Calculated properties

When an O atom (bonded to 3 In and 1 Zn; 3.42 Å from the defect) at an O vacancy holding one H (charge -1; as H on metal; the missing O was bonded to 2 Ga and 1 Zn; nearest metals Ga at 1.6 Å, Zn at 1.6 Å, Ga at 1.9 Å, Zn at 3.6 Å and Ga at 3.8 Å) in amorphous InGaZnO₄ is calculated with HSE06 on r2SCAN geometries (remark: such values missed their lab check; a learned potential made the glass; metals trap two of the electrons, and in HSE06 such forms are almost never as stable as charge +1; includes a lasting rearrangement of the glass), the ¹⁷O quadrupolar coupling constant C_Q is -2.19 MHz.